First-principles data

Task: estimate the r²SCAN+rVV10 result for the rubidium gold phosphide RbAuP (space group P4_12_12).
Answer: net magnetic moment μ 0.0 μB per atom

Q: What does r²SCAN+rVV10 give for Sn(SCN)2 (space group P-1)?
A: The ε(0) is 15.

Q: What does r²SCAN+rVV10 give for the rubidium zirconium bromide Rb2ZrBr6 (space group Fm-3m)?
A: The net magnetic moment μ is 0.0 μB per atom.

Task: estimate the r²SCAN with independent particles and HSE06's gap, at 589 nm result for NbBO4 (space group I41/amd).
Answer: refractive-index anisotropy Δn at 589 nm (when below the direct energy gap) 0.068 and refractive index at 589 nm (for photon energies below the direct gap) 2.30

Q: What does r²SCAN+rVV10 give for Y6B7F6 (space group C2/m)?
A: The crystal density is 4.76 g/cm3, the formation energy ΔEcp relative to the most competing phases is 39 meV/atom, the cohesion energy is 6.21 eV atom⁻¹ and the D(EF) is 0.21 per eV per atom.

Q: What does r²SCAN give for the titanium osmium boride TiOsB (space group P-62m)?
A: The ΔEf is -0.8 eV atom⁻¹.

Task: estimate the r²SCAN+rVV10 result for NaGeTaO5 (space group C2/c) (remark: without LO-TO splitting).
Answer: ω_max(Γ) 962 cm-1

Task: estimate the r²SCAN, averaged at 300 K result for the aluminum telluride AlTe (space group P6_3/mmc).
Answer: average hole effective mass 0.39 m0

Q: What does a learned potential, harmonic, on a structure that the potential relaxed and DFT didn't give for the magnesium zirconium germanide MgZrGe (space group Pnma) (element: Ge)?
A: The frequency of the softest zone-centre optic mode with a machine-learning interatomic potential (negative when imaginary) is 106 cm-1, the ω_max(Γ) (MLIP, no LO-TO splitting) is 321 cm-1, the phonon ω_min over cell-doubling q (ML potential, < 0 if imaginary) is 64 cm-1, the imaginary soft-mode frequency from an ML potential (most negative value, 0 if none) is 0 cm-1, the highest phonon frequency from a machine-learned interatomic potential is 325 cm-1 and the average phonon frequency from a machine-learning interatomic potential is 195 cm-1.

Task: estimate the r²SCAN+rVV10 result for SrB2O4 (space group Pbcn).
Answer: ΔEf -3.0 eV atom⁻¹

Q: What does r²SCAN+rVV10 give for K2PdC2 (space group P-3m1)?
A: The volume per atom is 23 Å^3/atom.

Task: estimate the r²SCAN+rVV10 result for AgCdTeI (space group R3m).
Answer: CBM effective mass 0.14 m0

Task: estimate the r²SCAN result for the hafnium nickel aluminum antimonide Hf5Ni5Al3Sb2 (space group C2).
Answer: crystal density 9.41 g/cm3, formation energy ΔEcp relative to the most competing phases 52 meV/atom, cohesion energy 5.38 eV atom⁻¹ and D(EF) 0.85 per eV per atom

Q: What does r²SCAN give for Li3CuBr3Cl (space group P3m1)?
A: The net magnetic moment μ is 0.0 μB per atom.

Q: What does r²SCAN+rVV10 give for (NH4)2CuBr3 (space group Pnma)?
A: The crystal density is 3.03 g/cm3, the formation energy ΔEcp relative to the most competing phases is 21 meV/atom and the cohesion energy is 3.18 eV atom⁻¹.

Q: What does r²SCAN give for pyrite-type OsS2 (space group Pa-3)?
A: The high-frequency relative permittivity is 14.64, the lowest zone-centre optical mode frequency is 140 cm-1, the maximum phonon frequency ω_max at Γ (with NAC) is 460 cm-1 and the reciprocal effective permittivity for polarons (1/ε∞ − 1/ε0) is 0.0158.

Task: estimate the r²SCAN+D4 result for ScGaBr6 (space group P312).
Answer: ΔEf -1.4 eV atom⁻¹

Task: estimate the DD-r²SCANH with spin-orbit coupling result for ordered SrMg1.2Hg0.8P2 (space group C2/m).
Answer: calculated band gap Eg 1.7 eV

Task: estimate the Boltzmann equation in r²SCAN result for MoPN (space group P3m1) (temperature: 300).
Answer: Tr(κL)/3 (r2SCAN, T = 300 K) 91.4 W/(m·K), lattice contribution to the thermal conductivity along the least conducting axis at 300 K, calculated by solving the BTE with the r²SCAN functional 79.89 W/(m·K), r2SCAN Boltzmann-transport lattice thermal conductivity anisotropy (highest/lowest direction) at 300 K 1.43, r2SCAN Boltzmann-equation mean phonon linewidth relative to frequency at 300 K 0.2 % and wave-like tunneling fraction of the lattice thermal conductivity at 300 K from the Boltzmann transport equation with r2SCAN 0.0 %

Q: What does r²SCAN+rVV10, averaged at 300 K give for Ge7Si5 (space group P31m)?
A: The average hole effective mass is 0.35 m0.

When Na4Al3Si3O12Cl (P-43n) is measured, the density is 2.3 g/cm³ (sodalite, calculated from X-ray cell).
Task: estimate the r²SCAN result for chlorosodalite (Na4Al3Si3O12Cl).
Answer: crystal density 2.31 g/cm3, formation energy ΔEcp relative to the most competing phases -20 meV/atom and cohesion energy 5.72 eV atom⁻¹

Task: estimate the r²SCAN, from the optical spectrum result for Sr4Sb4I3 (space group I4/mmm).
Answer: intraband plasma energy ħω_p 4.80 eV

Q: What does r²SCAN give for the lead bismuth sulfide PbBi2S4 (space group R-3m)?
A: The ε(0) is 73.

When K2O2 (Cmce) is measured, the density is 2.4 g/cm³.
Q: What does r²SCAN+rVV10 give for the potassium oxide K2O2 (space group Cmce)?
A: The crystal density is 2.48 g/cm3, the formation energy ΔEcp relative to the most competing phases is -99 meV/atom and the cohesion energy is 3.11 eV atom⁻¹.

Task: estimate the a learned potential, on a structure that the potential relaxed and DFT didn't result for BaGeO3 (space group P-1).
Answer: volume after relaxation with a machine-learning interatomic potential instead of DFT 17.69 Å^3/atom, MLFF formation energy E_form of the MLFF-optimised structure without DFT re-optimisation -2.597 eV atom⁻¹ and MLIP energy above competing phases (MLIP-relaxed structure, no DFT relaxation) 59 meV/atom

Q: What does r²SCAN+rVV10 give for C15 CaIr2 (space group Fd-3m)?
A: The net magnetic moment μ is 0.1 μB per atom.

Q: What does r²SCAN+rVV10 give for the lutetium zirconium nitride LuZr2N (space group P3m1)?
A: The calculated band gap Eg is 0.0 eV.

Q: What does r²SCAN give for the calcium vanadium oxide Ca2V2O7 (space group C2/m)?
A: The crystal density is 3.02 g/cm3, the formation energy ΔEcp relative to the most competing phases is -47 meV/atom and the cohesion energy is 6.05 eV atom⁻¹.

Task: estimate the r²SCAN result for ordered AgTe0.5S1.5 (space group Cc).
Answer: high-frequency relative permittivity 8.95

Q: What does DD-r²SCANH with spin-orbit coupling give for KAsH2 (space group C2)?
A: The calculated band gap Eg is 4.3 eV.

Q: What does PBEsol, quasi-harmonic to first order give for the sodium lanthanum sulfide NaLa3S4 (space group Pm-3m)?
A: The mean linear thermal expansivity at 300 K calculated with the PBEsol functional is 10.3 ×10⁻⁶ K⁻¹, the average αL (PBEsol, 300–1000 K) is 10.9 ×10⁻⁶ K⁻¹, the average Grüneisen parameter at 300 K (PBEsol) is 1.45 and the thermal pressure coefficient αK_T at 300 K (PBEsol) is 2.34 MPa/K.

Task: estimate the r²SCAN result for V3BN (space group Cmcm).
Answer: ΔEf -1.0 eV atom⁻¹